Task: estimate the r²SCAN+rVV10 result for one H2O molecule in amorphous Si46N32C26H28 (SiCN:H, [H] = 21 at.%) (at one cell's bottleneck, in a ring of 10 Si, 6 C and 4 N atoms, centred 1.71 Å from the nearest atom of the undisturbed glass, closest contact H to H 1.60 Å, at the transition state) (remark: the glass is a bond-switching model; for the intact gas, which may also react with the glass).
Answer: Bader charge q_mol of the molecule -0.07 e, greatest distance between bonded atoms of the molecule 0.983 Å, maximum atomic displacement of the glass 0.42 Å and E_strain (glass) 0.21 eV

Task: estimate the r²SCAN+rVV10 result for one NO molecule in normal-density amorphous SiO2 generated by bond switching (at one cell's bottleneck, in a ring of 7 Si and 7 O atoms, centred 2.37 Å from the nearest atom of the undisturbed glass, closest contact N to O 2.50 Å, at the transition state) (remark: the glass is a bond-switching model; the search can miss sites where the gas takes an electron or reacts; one of the path's saddles is unconfirmed, so the barrier may be too low).
Answer: Bader charge q_mol of the molecule -0.02 e, ratio of the molecule's spin magnetic moment to its gas-phase value 0.97, bond distance within the molecule 1.168 Å, maximum atomic displacement of the glass 0.16 Å and E_strain (glass) 0.10 eV

Q: What does r²SCAN+rVV10 give for one H2 molecule in amorphous CaMgSi2O6 network (at one cell's bottleneck, in a ring of 4 Ca, 1 Mg, 1 Si and 6 O atoms, centred 1.93 Å from the nearest atom of the undisturbed glass, closest contact H to O 2.01 Å, at the transition state) (remark: a learned potential made the glass)?
A: The Bader charge q_mol of the molecule is -0.01 e, the bond distance within the molecule is 0.746 Å, the maximum atomic displacement of the glass is 0.29 Å and the E_strain (glass) is 0.25 eV.

Task: estimate the r²SCAN+rVV10 result for one triplet O2 molecule in amorphous Hf2Si2O5N2 network (at one cell's lowest site, centred 2.35 Å from the nearest atom of the undisturbed glass, closest contact O to Hf 2.07 Å, at rest) (remark: a learned potential made the glass; the search can miss sites where the gas takes an electron or reacts; the gas is partly an ion, which semilocal DFT favours; some of the gas's spin passes to the glass).
Answer: Bader charge q_mol of the molecule -0.90 e, ratio of the molecule's spin magnetic moment to its gas-phase value 0.41, bond distance within the molecule 1.338 Å, maximum atomic displacement of the glass 0.42 Å and E_strain (glass) 1.36 eV

Q: What does r²SCAN+rVV10 give for one Cl2 molecule in amorphous GeSe2 network (at one cell's lowest site, centred 3.47 Å from the nearest atom of the undisturbed glass, closest contact Cl to Se 2.85 Å, at rest) (remark: a learned potential made the glass; for the intact gas, which may also react with the glass)?
A: The Bader charge q_mol of the molecule is -0.22 e, the bond distance within the molecule is 2.067 Å, the maximum atomic displacement of the glass is 0.20 Å and the E_strain (glass) is 0.06 eV.